Calculated properties

## N diffusion in bulk fcc Ir
DFT-r2SCAN results
remark: this method missed its lab check
migration barrier of the interstitial N: 2.26 eV

## N diffusion along the Σ13 (320)[001] symmetric tilt grain boundary in fcc Cu
RPBE results
remark: the same calculation in r2SCAN missed its lab check
migration barrier of the interstitial N (along [001]): 0.53 eV
migration barrier of the interstitial N (along [2-30]): 1.13 eV